Calculated properties

RPBE//r2SCAN+rVV10 predicts that the reaction Br(g) → Br(surface) on initially bare Ru(10-10), after adsorbing 2.2 Br per nm² (0.92 nm² cell) (remark: r2SCAN+rVV10 missed its lab check; its electronic state is in doubt; r2SCAN+rVV10's magnetism here may be an artefact) has a mean reaction energy (from zero up to this coverage) of -3.17 eV.

PW6B95-D3(BJ)//ωB97X-D3(BJ) predicts that the ligand redistribution RhCl3(g) + GeH4(g) → RhHCl2(g) + GeH3Cl(g) (remark: not checked against measurements; a ground state's spin is unsure; a lower saddle may exist) has a transition-state enthalpy at 298 K (relative to the separated reactants, singlet path, step 1 of 2) of -39.0 kJ/mol.

HISS predicts that interstitial H in amorphous In-Mg-Zn oxide (In:Mg:Zn = 3:1:2) (remark: a learned potential made the glass; not checked against measurements; some of its traps are shallow in r2SCAN, and may ionise in a larger cell) has a standard deviation over sites of the energy as a hydroxyl beside two trapped electrons less that as a hydride (charge -1) of 0.51 eV.

rev-vdW-DF2 gives CH3 adsorbed on (110)-oriented, Al/Co-terminated CoAl after prior adsorption of 7.7 Al(CH3) per nm² (0.91 nm² cell) a shortest bond from adsorbate C to surface Co of 2.02 Å, a shortest bond from adsorbate H to surface Co of 1.67 Å and a longest C-H bond length within the adsorbate of 1.21 Å.

r2SCAN ΔSCF on r2SCAN+rVV10 geometries gives a C atom (bonded to H and 2 C, and to 3 W of the surface) of intact adsorbed Pt(MeCp)Me3 on bare W(110) (coverage 0.88 per nm²) (remark: its lab check passed, but had no case like this; partly dissociated, with a bond stretched by over 18%; at best metastable, as a reacted form is lower) a core-level C 1s binding energy (from the Fermi level, calibrated to one measured line) of 284.51 eV.

rev-vdW-DF2 gives the band of the O-H stretch of hydrogen-bonded OH bonded to Si (2 modes per cell) at the reacting site after the step O-H* + MoO2Cl2 → O-MoO2Cl* + HCl on Si(111) with each topmost Si atom capped by a single OH group (1.2 nm² cell) (remark: an idealized termination; the product may have lower forms) a harmonic wavenumber (intensity-weighted mean) of 3439 cm-1.

DFT (r2SCAN) predicts that a Ga atom (bonded to 4 O at 1.78 to 1.90 Å) in Ga-Zn-O in the amorphous phase (Ga:Zn at. ratio 5:1) (defect-free, quenched sample 3) (remark: such values missed their lab check; a learned potential made the glass) has a quadrupole coupling C_Q of ⁷¹Ga of -22.5 MHz and a field-gradient asymmetry η of 0.69.

DFT (r2SCAN) gives an ordered alloy formed by replacing 1 out of every 8 Ti atoms with Nb in TiN (titanium(III) nitride) [No. 225] (neutral Ti7NbN8 cell of symmetry Fm-3m) (remark: good to about 1 Å³) a volume change per Nb atom (from the pure host) of 2.7 Å³.